First-principles data

Q: What does DD-RSH-CAM give for an interstitial Ru atom (Ru(i)) in cubic BN (remark: a lower state may be missing; a charge may not be stable; this method missed its lab check on levels)?
A: The zero phonon line (hole capture at charge +1) is 4.15 eV, the relaxation energy (hole capture at charge +1) is 0.85 eV, the mean phonon energy (hole capture at charge +1) is 111 meV, the lower bound on the Huang Rhys factor (hole capture at charge +1) is 7.7, the classical barrier to nonradiative capture (hole capture at charge +1) is 3.18 eV and the emission peak if radiative (hole capture at charge +1) is 3.29 eV.

Task: estimate the r²SCAN with HSE06 band edges + a polaron self-interaction correction result for a Si substitutional on Sc (Si(Sc)) in ordered Sc0.125Al0.875N (Cm, no. 8) (chemically ordered alloy) (remark: this method missed its lab check on levels).
Answer: zero phonon line (hole capture at charge 0) 4.97 eV, relaxation energy (hole capture at charge 0) 0.69 eV, mean phonon energy (hole capture at charge 0) 79 meV, lower bound on the Huang Rhys factor (hole capture at charge 0) 8.8, classical barrier to nonradiative capture (hole capture at charge 0) 6.64 eV and emission width at 300 K (hole capture at charge 0) 0.58 eV

Q: What does r²SCAN with HSE06 band edges give for a Cr substitutional on Y (Cr(Y)) in YAl3N4 (Cm, no. 8) (chemically ordered alloy) (remark: this method missed its lab check on levels)?
A: The zero phonon line (hole capture at charge 0) is 2.56 eV, the relaxation energy (hole capture at charge 0) is 0.70 eV, the mean phonon energy (hole capture at charge 0) is 79 meV, the lower bound on the Huang Rhys factor (hole capture at charge 0) is 8.9, the classical barrier to nonradiative capture (hole capture at charge 0) is 1.22 eV and the emission width at 300 K (hole capture at charge 0) is 0.58 eV.

Task: estimate the HSE result for an interstitial B atom (B(i)) in 3C-SiC (F-43m, no. 216) (remark: a lower state may be missing; a charge may not be stable; this method missed its lab check on levels).
Answer: zero phonon line (hole capture at charge +2) 1.40 eV, relaxation energy (hole capture at charge +2) 0.78 eV, mean phonon energy (hole capture at charge +2) 69 meV, lower bound on the Huang Rhys factor (hole capture at charge +2) 11.3, classical barrier to nonradiative capture (hole capture at charge +2) 0.12 eV and emission peak if radiative (hole capture at charge +2) 0.62 eV

Task: estimate the r²SCAN with HSE06 band edges + a polaron self-interaction correction result for an interstitial Mg atom (Mg(i)) in monoclinic HfO2 (P21/c, no. 14) (remark: the carriers may be the host's own; a lower state may be missing).
Answer: zero phonon line (hole capture at charge +1) 4.81 eV, relaxation energy (hole capture at charge +1) 0.89 eV, mean phonon energy (hole capture at charge +1) 67 meV, lower bound on the Huang Rhys factor (hole capture at charge +1) 13.3, classical barrier to nonradiative capture (hole capture at charge +1) 4.34 eV and emission width at 300 K (hole capture at charge +1) 0.62 eV

Task: estimate the HSE result for Mo on Ti's site in tetragonal BaTiO3 (P4mm) (remark: the perfect host is probably unstable at 0 K).
Answer: zero phonon line (hole capture at charge +1) 2.38 eV, relaxation energy (hole capture at charge +1) 1.14 eV, mean phonon energy (hole capture at charge +1) 77 meV, lower bound on the Huang Rhys factor (hole capture at charge +1) 14.7, classical barrier to nonradiative capture (hole capture at charge +1) 0.34 eV and emission peak if radiative (hole capture at charge +1) 1.24 eV

Task: estimate the HSE result for an interstitial Mo atom (Mo(i)) in Pb2ZrTiO6 (R3m, no. 160) (remark: a lower state may be missing; this method missed its lab check on levels).
Answer: zero phonon line (hole capture at charge +3) 1.97 eV, relaxation energy (hole capture at charge +3) 1.09 eV, emission peak if radiative (hole capture at charge +3) 0.89 eV and emission width at 300 K (hole capture at charge +3) 0.69 eV

Task: estimate the r²SCAN with HSE06 band edges result for a Mn substitutional on Si (Mn(Si)) in sinoite (Si2ON2) (remark: this method missed its lab check on levels).
Answer: zero phonon line (electron capture at charge 0) 3.94 eV, relaxation energy (electron capture at charge 0) 0.92 eV, mean phonon energy (electron capture at charge 0) 104 meV, lower bound on the Huang Rhys factor (electron capture at charge 0) 8.9, classical barrier to nonradiative capture (electron capture at charge 0) 2.47 eV and emission width at 300 K (electron capture at charge 0) 0.74 eV

Task: estimate the r²SCAN with HSE06 band edges result for a N substitutional on O (N(O)) in ordered Hf0.5Zr0.5O2 (Cmmm, no. 65) (site 4g, first coordination shell of 1 Hf and 2 Zr, d_avg = 2.10 Å) (remark: this method missed its lab check on levels).
Answer: zero phonon line (electron capture at charge 0) 3.50 eV, relaxation energy (electron capture at charge 0) 1.14 eV, mean phonon energy (electron capture at charge 0) 55 meV, lower bound on the Huang Rhys factor (electron capture at charge 0) 20.8, classical barrier to nonradiative capture (electron capture at charge 0) 1.23 eV and emission width at 300 K (electron capture at charge 0) 0.66 eV

Task: estimate the r²SCAN with HSE06 band edges + a polaron self-interaction correction result for B on In's site in bixbyite In2O3 (Ia-3) (on the 24d site with 6 O neighbours at a mean 2.19 Å) (remark: a charge may not be stable).
Answer: zero phonon line (electron capture at charge +1) 1.53 eV, relaxation energy (electron capture at charge +1) 0.86 eV, mean phonon energy (electron capture at charge +1) 49 meV, lower bound on the Huang Rhys factor (electron capture at charge +1) 17.5, classical barrier to nonradiative capture (electron capture at charge +1) 0.13 eV and emission width at 300 K (electron capture at charge +1) 0.56 eV

Q: What does DD-RSH-CAM give for In on Ti's site in tetragonal PbTiO3 (P4mm) (remark: this method missed its lab check on levels)?
A: The zero phonon line (electron capture at charge 0) is 3.42 eV, the relaxation energy (electron capture at charge 0) is 0.89 eV, the mean phonon energy (electron capture at charge 0) is 46 meV, the lower bound on the Huang Rhys factor (electron capture at charge 0) is 19.2, the classical barrier to nonradiative capture (electron capture at charge 0) is 1.80 eV and the emission peak if radiative (electron capture at charge 0) is 2.53 eV.

Q: What does DD-RSH-CAM give for an interstitial Mo atom (Mo(i)) in InAs (remark: a lower state may be missing; a charge may not be stable; this method missed its lab check on levels)?
A: The zero phonon line (electron capture at charge +2) is 0.33 eV, the relaxation energy (electron capture at charge +2) is 0.21 eV, the mean phonon energy (electron capture at charge +2) is 21 meV, the lower bound on the Huang Rhys factor (electron capture at charge +2) is 9.7 and the classical barrier to nonradiative capture (electron capture at charge +2) is 0.02 eV.